| Crystal | Space group | System | Functional | Substitution energy [eV] |
|---|---|---|---|---|
| YPd3Ga4 | P4/mmm | silicon replacing gallium, 1 in 16 | r2SCAN+D3(BJ) | 0.10 |
| Cr3Si-type Nb3Si | - | magnesium replacing silicon, 1 in 8 | r2SCAN | 2.64 |